First-principles data

When an O vacancy with added F near the interface of amorphous La2O3 on amorphous SiO2 (0.5 Å into the amorphous La2O3 from interface 1) is calculated with TASK (remark: one site in one model; a metastable level in HSE06; includes a wider rearrangement of the stack; the same calculation in HSE06 missed its lab check), the (+1/0) charge transition level above the VBM of amorphous La2O3 is 4.41 eV and the (0/-1) charge transition level above the VBM of amorphous La2O3 is 2.18 eV.